First-principles data

[r2SCAN] Al1 Nb2 Zr1 (space group No. 123): colour CIELAB (L*) = 81, colour CIELAB (a*) = 1, colour CIELAB (b*) = 0.00, colour CIELAB (C*) = 1
[r2SCAN] Sm3AuO6 (space group P-1): shear modulus = 59.8 GPa, Young's modulus = 157 GPa, Poisson ratio = 0.32, density = 8.55 g/cm³, hydrostatic bulk modulus = 136 GPa, universal anisotropy index = 0.87
[r2SCAN] Al1 F6 Fr1 Mg1 (space group No. 74): electrons per atom (filled shells, Al 3p) = 0.5, band centre from the valence band top (filled shells, Al 3p) = -3.46 eV, electrons per atom (filled shells, F 2p) = 5.8, band centre from the valence band top (filled shells, F 2p) = -1.70 eV
[r2SCAN] Ir1 Mn2 V1 (space group No. 225): permittivity at 633 nm (ε1) = 21, permittivity at 633 nm (ε2) = 27
[r2SCAN] RbCrSnO4 (space group Pm), 119Sn Mössbauer spectrum: isomer shift against CaSnO3 or SnO2 (Sn) = 0.34 mm/s, quadrupole splitting (Sn) = -0.82 mm/s, field gradient Vzz (Sn) = 9.66 ×10²¹ V/m², field gradient's asymmetry (Sn) = 0.40
[r2SCAN+rVV10] Cd1 Cl2 H2 (space group No. 12): mean Bader basin volume (Cd) = 15.7 Å³, mean Bader basin volume (H) = 9.8 Å³, mean Bader basin volume (Cl) = 30.1 Å³
[r2SCAN+U] LiBaNiF6 (space group Cc): hole mass (at 13° from [10−1]) = 9.6 m_e, hole mass (along b) = 10 m_e, hole mass (at 29° from [101]) = 36 m_e
[r2SCAN+U] Cr1 O8 P2 Pa1 (space group No. 12): magnetisation = 0.39 T
[r2SCAN shifted to the HSE06 gap] Bi1 Ga1 Ir2 S6 (space group No. 11): refractive index at 589 nm (at 11° from c) = 3.56, refractive index at 589 nm (at 37° from a) = 3.88, refractive index at 589 nm (along b) = 4.06
[r2SCAN] Y2CoCuGe4 (space group Amm2): states at the Fermi level per eV per atom of its element (Y 4d) = 0.40, states at the Fermi level per eV per atom of its element (Co 3d) = 0.72, states at the Fermi level per eV per atom of its element (Cu 3d) = 0.11, states at the Fermi level per eV per atom of its element (Ge 4s) = 0.045, states at the Fermi level per eV per atom of its element (Ge 4p) = 0.22
[r2SCAN+rVV10 shifted to the HSE06 gap] C10H14CuN2O6Se (space group No. 2): refractive index at long wavelengths = 1.78, electronic permittivity = 3.17, refractive index at 589 nm = 1.83, birefringence at long wavelengths = 0.381, birefringence at 589 nm = 0.431, Abbe number = 23
[HSE06] Ba1 F6 Mo1 Rb1 (space group No. 163): theoretical least direct gap = 4.13 eV